{"formula": "4H-SiC", "case": "antisite carbon on the silicon sublattice next to a scandium-for-silicon substitution, 4H polytype, charge -1, C1 symmetry, local vibrational mode: the 4th highest of 5, mostly of atoms other than the defect's C, in a phonon gap", "xc": "r2SCAN meta-GGA", "remark": "its lab check passed, but had no case like this", "isotope shift of the harmonic wavenumber (¹³C in place of ¹²C at a C 1.60 Å from the defect's C) [cm-1]": -12.1}
{"formula": "α-GaN", "case": "beryllium-for-gallium substitution next to a beryllium-for-gallium substitution, charge -1, Cs symmetry, local vibrational mode: the 8th highest of 9, in a phonon gap", "xc": "r2SCAN meta-GGA", "remark": "its lab check passed, but had no case like this", "isotope shift of the harmonic wavenumber (¹⁵N in place of ¹⁴N at an N 1.72 Å from the defect's Be) [cm-1]": -4.9}
{"formula": "2H-MoS₂", "sg": "P6₃/mmc", "case": "phosphorus-for-sulfur substitution next to a molybdenum monovacancy, 2H polytype, at the measured lattice, charge -3, C1 but nearly Cs symmetry, local vibrational mode: the highest of 2, mainly a stretch of S-P", "xc": "r2SCAN meta-GGA", "remark": "the structure may be metastable in r2SCAN", "isotope shift of the harmonic wavenumber (³⁴S in place of ³²S at an S 2.08 Å from the defect's P) [cm-1]": -7.5}
{"formula": "HfZrO₄", "sg": "Pc", "case": "carbon-for-oxygen substitution next to a gallium-for-hafnium substitution, polar orthorhombic phase, Hf and Zr in alternate (001) planes, charge +3, at a 3-fold site of O, C1 symmetry, local vibrational mode: the 4th highest of 4", "xc": "r2SCAN meta-GGA", "remark": "its lab check passed, but had no case like this; the structure may be metastable in r2SCAN; may lie within the host's longitudinal optical band", "isotope shift of the harmonic wavenumber (¹³C in place of ¹²C at the defect's C) [cm-1]": -4.6}